Within r2SCAN, grain-boundary Co in fcc Cu (Σ9 asymmetric tilt, planes (111)/(-1-15), axis [1-10]) (substituting on the most compressed Cu site, one solute atom per 1.00 nm²) (remark: this method missed its lab check) is found to have a segregation energy from a substitutional site in bulk Cu (negative if bound) of 0.10 eV.